| Crystal | Space group | Method | Remark | m_e* [m_e] |
|---|---|---|---|---|
| ScY2Al3N6 | P3m1, #156 | vdW-DF-C09 | doubtful | 1.18 |